Compound	Space group	Functional	Calculated energy gap [eV]
Heusler InNi2Sc	-	r²SCAN	0.00
Ca3Bi2 (tricalcium dibismuthide)	P-3m1	HSE	0.83